Simulation summary

PW6B95-D3(BJ)//ωB97X-D3(BJ) predicts that the gas-phase reaction Hf(CH3O)(MeCp)2(CH3) + cyclo[NHSiH2NHSiH2] → Hf(NHSiH2NHSiH2OCH3)(MeCp)2(CH3) (second reactant: a molecular model of a silazane ring of two Si; surface modeled: silicon nitride) (remark: not checked against measurements; a structure keeps a stray imaginary mode) has a ΔH of reaction at 298 K of -98.4 kJ/mol.